a mean-field microkinetic model on RPBE//rev-vdW-DF2 (worse than guessing on published processes) predicts that thermal ALD of Mo on Mo(110) from MoOF4, then chd (doses: 10 Pa for 2 s then 100 Pa for 10 s, with 5 s purges, chd: 1,3-cyclohexadiene) (remark: this model missed its lab check; saturation is unsure, as dense layers rebuild the surface; etching, with solid Mo2C favoured; that may be false, as this functional puts deposition too far uphill; etching may be this functional's error) has a net Mo growth per cycle (400 °C) of -0.78 atoms/nm².